DFT results

At the hybrid DFT (HSE06) level, Ni substituting for Rh (next to 4 Rh, 8 Ti and 2 V) in Rh₅VTi₆ (C2/m) (1 in 15) (remark: doubtful: the cell isn't fully relaxed) shows a density of electronic states g(E) within roughly 0.4 eV on either side of the Fermi level of 0.501 states/eV per atom. According to DFT (r2SCAN), W substituting for Mo (14-fold site) in Nb4Mo3Fe (Pmmm) (1 in 12) has a density of electronic states g(E) within roughly 0.4 eV on either side of the Fermi level of 0.733 states/eV per atom, an electron spin polarization in an energy window around EF of 9.27 % and a largest single-site spin moment (m_max) of 2.184 μB. At the DFT-PBEsol level, Zr₂Sb (I4/mmm) shows a density of electronic states g(E) within roughly 0.4 eV on either side of the Fermi level of 0.681 states/eV per atom. According to hybrid DFT (HSE06), a neutral Au vacancy in AuInBaGe₂ (I4mm) (25-atom cell) has a density of electronic states g(E) within roughly 0.4 eV on either side of the Fermi level of 0.339 states/eV per atom.